Calculations on orthorhombic Mg₃Sn₂O₇ in Cmc2₁ with r2SCANh yield a clamped-ion dielectric permittivity ε(∞) of 3.46, a lowest Γ-point optical vibrational wavenumber of -88 cm-1 and a max. Gamma-point phonon frequency (incl. LO/TO splitting) of 760 cm-1.